Computed values

Task: estimate the HSE06 on r²SCAN geometries result for a Ga atom (neighbours O at 1.82, 1.87 and 1.89 Å; H at 1.59 Å; nearest metal Zn at 2.95 Å; 1.59 Å from the defect) at an O vacancy holding one H (charge +1; as H on metal; the missing O was bonded to 2 Ga and 1 Zn; nearest metals Ga at 1.9 Å, Zn at 2.0 Å, Ga at 2.5 Å, Ga at 2.5 Å and Zn at 3.5 Å) in amorphous gallium-zinc oxide (2:1 Ga:Zn) (remark: such values missed their lab check; a learned potential made the glass; includes a lasting rearrangement of the glass).
Answer: quadrupole coupling C_Q of ⁷¹Ga -13.1 MHz and field-gradient asymmetry η 0.70

Task: estimate the LAK on r²SCAN geometries result for a Ga atom (bonded to 5 O; to 4 O without the defect; 3.50 Å from the defect) at an O vacancy holding one H (charge -1; as H on metal; the missing O was bonded to 2 Ga and 1 Zn; nearest metals Ga at 1.4 Å, Ga at 1.8 Å, Zn at 2.8 Å, Ga at 3.2 Å and Ga at 3.3 Å) in amorphous gallium-zinc oxide (5:1 Ga:Zn) (remark: such values missed their lab check; a learned potential made the glass; metals trap two of the electrons).
Answer: quadrupole coupling C_Q of ⁷¹Ga 13.0 MHz

Q: What does HSE06 on r²SCAN geometries give for a Ga atom (bonded to 5 O; to 4 O without the defect; 3.84 Å from the defect) at an O vacancy (charge +2; the missing O was bonded to 4 In; nearest metals In at 2.1 Å, In at 2.2 Å, In at 2.2 Å, In at 2.2 Å and Ga at 3.4 Å) in amorphous indium-gallium oxide (1:1 In:Ga) (remark: such values missed their lab check; a learned potential made the glass)?
A: The quadrupole coupling C_Q of ⁷¹Ga is 15.6 MHz.

Q: What does DFT (r2SCAN) give for a Ga atom (bonded to 4 O at 1.81 to 1.88 Å) in amorphous mixed oxide of indium, gallium and zinc in the atomic proportions 1:1:2 (quenched structure 8, no defects) (remark: such values missed their lab check; a learned potential made the glass)?
A: The quadrupole coupling C_Q of ⁷¹Ga is -12.4 MHz and the field-gradient asymmetry η is 0.35.

Q: What does LAK on r²SCAN geometries give for a Ga atom (bonded to 5 O; to 4 O without the defect; 2.63 Å from the defect) at interstitial H (charge +1; as a hydroxyl; nearest metals Ga at 2.5 Å, Ga at 2.6 Å, In at 2.8 Å, Ga at 2.8 Å and Ga at 2.8 Å) in amorphous indium-gallium oxide (1:5 In:Ga) (remark: such values missed their lab check; a learned potential made the glass; includes a lasting rearrangement of the glass)?
A: The quadrupole coupling C_Q of ⁷¹Ga is 26.2 MHz.

Q: What does LAK on r²SCAN geometries give for a Ga atom (bonded to 5 O; 3.91 Å from the defect) at an O vacancy holding one H (charge +1; as H on metal; the missing O was bonded to 2 In and 2 Ga; nearest metals Ga at 2.0 Å, In at 2.0 Å, In at 2.2 Å, Ga at 2.5 Å and Ga at 3.7 Å) in amorphous indium-gallium oxide (2:1 In:Ga) (remark: such values missed their lab check; a learned potential made the glass)?
A: The quadrupole coupling C_Q of ⁷¹Ga is 13.8 MHz.

Task: estimate the HSE06 on r²SCAN geometries result for a Ga atom (bonded to 4 O at 1.79 to 1.94 Å) in amorphous gallium-zinc oxide (1:1 Ga:Zn) (quenched structure 6, no defects) (remark: such values missed their lab check; a learned potential made the glass).
Answer: quadrupole coupling C_Q of ⁷¹Ga 18.4 MHz

Q: What does DFT (r2SCAN) give for a Ga atom (bonded to 4 O at 1.83 to 1.90 Å) in am-Ga2O3 (quenched structure 6, no defects) (remark: such values missed their lab check; a learned potential made the glass)?
A: The quadrupole coupling C_Q of ⁷¹Ga is 15.8 MHz and the field-gradient asymmetry η is 0.76.

Task: estimate the LAK on r²SCAN geometries result for a Ga atom (bonded to 3 O and 1 H; to 4 O without the defect; 1.56 Å from the defect) at an O vacancy with one H 2.9 Å away (charge -1; as H on metal; the missing O was bonded to 1 In and 2 Ga; the metals nearest to the vacant site are Ga at 1.4 Å, Ga at 1.6 Å, In at 2.2 Å, Ga at 2.8 Å and Ga at 3.5 Å) in amorphous mixed oxide of indium, gallium and zinc in the atomic proportions 2:3:1 (remark: such values missed their lab check; a learned potential made the glass; metals trap two of the electrons, and in HSE06 such forms are almost never as stable as charge +1).
Answer: quadrupole coupling C_Q of ⁷¹Ga -12.1 MHz

Q: What does LAK on r²SCAN geometries give for a Ga atom (neighbours O at 1.88, 1.88, 1.95, 2.02 and 2.08 Å; nearest metal Ga at 2.78 Å; 3.63 Å from the defect) at an O vacancy (charge +2; the missing O was bonded to 1 In and 3 Ga; nearest metals In at 2.0 Å, Ga at 2.3 Å, Ga at 2.3 Å, Ga at 2.6 Å and Ga at 3.4 Å) in amorphous mixed oxide of indium, gallium and zinc in the atomic proportions 1:2:1 (remark: such values missed their lab check; a learned potential made the glass; includes a lasting rearrangement of the glass)?
A: The quadrupole coupling C_Q of ⁷¹Ga is -16.2 MHz and the field-gradient asymmetry η is 0.77.

Q: What does HSE06 on r²SCAN geometries give for a Ga atom (bonded to 4 O at 1.81 to 1.87 Å) in amorphous indium-gallium oxide (1:2 In:Ga) (quenched structure 6, no defects) (remark: such values missed their lab check; a learned potential made the glass)?
A: The quadrupole coupling C_Q of ⁷¹Ga is 17.5 MHz.

Task: estimate the LAK on r²SCAN geometries result for a Ga atom (bonded to 4 O; 3.80 Å from the defect) at an O vacancy (charge +2; the missing O was bonded to 1 In, 1 Ga and 1 Zn; nearest metals Zn at 2.2 Å, In at 2.4 Å, Ga at 2.7 Å, Ga at 3.2 Å and Ga at 3.8 Å) in amorphous mixed oxide of indium, gallium and zinc in the atomic proportions 1:4:1 (remark: such values missed their lab check; a learned potential made the glass).
Answer: quadrupole coupling C_Q of ⁷¹Ga 11.9 MHz

Task: estimate the LAK on r²SCAN geometries result for a Ga atom (bonded to 4 O; 3.07 Å from the defect) at an O vacancy holding two H (charge 0; as two H on metals; the missing O was bonded to 2 In, 1 Ga and 1 Zn; nearest metals In at 2.0 Å, In at 2.2 Å, Ga at 2.3 Å, Zn at 2.8 Å and Ga at 3.3 Å) in amorphous In-Ga-Zn oxide (In:Ga:Zn = 3:1:2) (remark: such values missed their lab check; a learned potential made the glass; includes a lasting rearrangement of the glass).
Answer: quadrupole coupling C_Q of ⁷¹Ga 22.7 MHz